When a neutral Nb self-interstitial in Hf₃NbS₈ (P-3m1, No. 164) (36-atom cell, chemical potentials of the pure elements) is calculated with HSE06+D3(BJ) (remark: doubtful: it includes the strain energy of another functional's geometry), the formation enthalpy is -2.35 eV.

When a neutral Cs vacancy in CsICl6 (R-3m) (32-atom cell, from the pure elements) is calculated with vdW-DF3-opt1 (remark: doubtful: it includes the strain energy of another functional's geometry), the formation enthalpy is 5.92 eV.